First-principles data

When the (211) surface of chalcopyrite CdGeP2 in I-42d is calculated with DFT (r2SCAN), the surface energy is 0.81 J/m².
We ran DFT (r2SCAN) on Tb3Au3Ga8(130) in Immm and found that its surface energy is 0.98 J/m².
We ran DFT (r2SCAN) on the (110) surface of BeAl2SiN4 in I-42m and found that its surface energy is 2.55 J/m².
We ran DFT (r2SCAN) on CsPO2N2H4(102) in P43212 and found that its surface energy is 0.22 J/m².
When TaZn2(10-10) in P63/mmc is calculated with DFT (r2SCAN), the surface energy is 2.13 J/m².
When Zr2NiAs(012) in P21/m (spin-unpolarized) is calculated with r²SCAN+rVV10, the surface energy is 1.75 J/m².
When MgSc4S7(101) in Cm is calculated with r²SCAN+rVV10, the surface energy is 0.68 J/m².
We ran DFT (r2SCAN) on SrCa2Zn4(107) in Immm and found that its surface energy is 0.65 J/m².
We ran DFT (r2SCAN) on HfTiSb(210) in Pnma and found that its surface energy is 1.31 J/m².
When double perovskite Sr2LuBiO6(11-3) is calculated with r²SCAN+rVV10, the surface energy is 1.46 J/m².
When TcFe6Ge(011) in Cmmm is calculated with DFT (r2SCAN), the surface energy is 2.19 J/m².
We ran DFT (r2SCAN) on Mn3Ir(20-21) in P63/mmc and found that its surface energy is 1.90 J/m².
When the (210) surface of FeSi-type OsSi in P213 is calculated with DFT (r2SCAN), the surface energy is 2.42 J/m².
We ran DFT (r2SCAN) on Zr4FeN2(012) in Cmcm and found that its surface energy is 1.97 J/m².
We ran DFT (r2SCAN) on La2Pt2O7(211) in Fd-3m and found that its surface energy is 1.59 J/m².
We ran r²SCAN+U+rVV10 on LuCuO3(301) in Pnma (remark: may be polar) and found that its surface energy is 1.62 J/m².